DFT results

DFT-r2SCAN predicts that KNdW2O8 (potassium neodymium tungstate) [C2/m] (600 K) has a lattice component of thermal conductivity (κ_l) of 1.6 W/(m K), a κ_lat without phonon-isotope scattering of 1.6 W/(m K), a κ_L at 100 nm grain size of 1.4 W/(m K), a lattice thermal diffusivity α_L of 0.58 mm²/s, a heat capacity at constant volume (C_v) of 2.72 MJ/(m³ K) and a heat-capacity-weighted anharmonic linewidth-to-frequency ratio in percent of 5.0.